Computed values

Formula  Symmetry  System  Functional  Remark  Result  observed
NaPd2O3  R-3m  -  MACE-MPA-0 (machine-learned potential)  -  V/N 15.2 Å³ per atom  -
Ti2NbAlC2  P3m1  at 9 GPa  PBEsol  -  mean density of states in a window of roughly ±0.4 eV centred on E_F 0.318 states/eV per atom  -
BaSr2CrO5  I4/mcm  -  PBE+U  -  V/N 16.0 Å³ per atom  -
tin nitride  P31c  -  PBEsol  doubtful  E_form 0.23 eV/atom  -
ordered In0.5Al1.5O3  Cm  -  PBE  -  effective mass of electrons 0.34 m0  -
InGa2N3  I-4m2  uniaxially strained by +1% along [001]  PBE  -  V/N 13.4 Å³ per atom  -
open-framework silicon (Si24)  -  (100) plane strained biaxially by +1.5%  PBE  -  effective mass of electrons 0.29 m0  unstrained Si (phase not stated): electron mass 0.19 m_e (lowest value of the anisotropic mass)
zinc silicon nitride  R3m  (0001) plane strained biaxially by -2%  CHGNet 0.3.0 (machine-learned potential)  -  V/N 10.5 Å³ per atom  -